Simulation summary

* bare (111) surface of cubic bixbyite In2O3, surface In atom (bonded to 5 O, and to F of the adsorbate; 0.8 Å below the adsorbate-free surface's top heavy atom; one of 2 alike) beside reacted HF (split into F (on In) and H (on O)), 0.56 nm⁻² coverage: r2SCAN ΔSCF on r2SCAN+rVV10 geometries (remark: its lab check passed, but had no case like this; other products may be lower) core-level In 3d5/2 binding-energy shift (relative to the substrate's own line) 0.21 eV, initial-state part of the In 3d5/2 shift (relative to the substrate's own line) -0.04 eV, final-state (screening) part of the In 3d5/2 shift (relative to the substrate's own line) 0.25 eV